We ran DD-PBE0 on HSE06 geometries on N on O's site next to N on O's site in alpha-Al2O3 (space group R-3c) (charge +1, spin 1/2, about C1 symmetry, nucleus: Al with 5 O at 1.84 to 1.98 Å and 1 N at 2.00 Å, 2.83 Å from the atom with the most spin) and found that its quadrupole coupling constant CQ(²⁷Al) is 2.86 MHz and its spin-up minus spin-down electron count in the atom's Voronoi cell is 0.031 electrons.